With HSE06, we obtain for the Be-Be pair (Be_B–Be_B) in hexagonal boron nitride (at the measured lattice, charge 0, spin 1, about C1 symmetry, nucleus: Be with 3 N at 1.55 to 1.59 Å, part of the defect, 1.59 Å from the atom with the most spin) a ⁹Be hyperfine eigenvalue with the smallest magnitude of 0.73 MHz, an intermediate-magnitude principal ⁹Be hyperfine value of 3.11 MHz and a largest-magnitude principal ⁹Be hyperfine value of 3.53 MHz.